{"compound": "disodium molybdate", "space_group": "Fd-3m, no. 227", "system": "tantalum atom occupying a molybdenum lattice site, site fraction 1/8", "method": "LDA", "total magnetic moment per cell [Bohr magnetons]": 0.999, "highest spin magnetic moment among all atomic sites [Bohr magnetons]": 0.172}
{"compound": "orthorhombic chromium(III) vanadate", "system": "hafnium atom occupying a vanadium lattice site, dopant: Hf, 16.7%", "method": "r2SCAN", "total magnetic moment per cell [Bohr magnetons]": 17, "highest spin magnetic moment among all atomic sites [Bohr magnetons]": 2.778}